{"compound": "reaction SiH(CH3)3* → SiH(CH3)2* + CH3* on Ru(0001) precovered with 3.1 Me-amd per nm²", "system": "1.59 nm² cell, Me-amd: N,N'-dimethylacetamidinate", "method": "harmonic transition-state theory on optB88-vdW//rev-vdW-DF2", "remark": "the same calculation in rev-vdW-DF2 missed its lab check on clean surfaces' barriers; the barrier may be too high, as the path starts above the reactants' lowest state; the barrier may be too low, as DFT didn't follow the whole path; may be too fast, as any rise to the separated fragments isn't counted", "log10(kf/s⁻¹) at 200 °C": -13.5, "log10(kf/s⁻¹) at 300 °C": -9.0, "log10(kf/s⁻¹) at 400 °C": -5.8, "log10(reaction probability per collision from the gas) at 300 °C, site blocking by the layer ignored": -20.3}